DFT results

NiPtRhW in I-4m2, copper-for-platinum substitution, 1 out of 8 | r²SCAN | cell parameter a: 3.790 angstrom | length of lattice vector c: 7.571 angstrom | mean dopant-site bond length (CN = 12): 2.644 angstrom | relative change in volume per atom: -0.752 %
Ir3Ru2NiBa3Sb4As2 in C2 | r²SCAN | density of states within about 0.4 eV of the Fermi energy: 0.558 states/eV per atom | mixing energy relative to Ba3NiRu2Ir3As6 and Ba3NiRu2Ir3Sb6 in the F222 structure: 9.223 meV/atom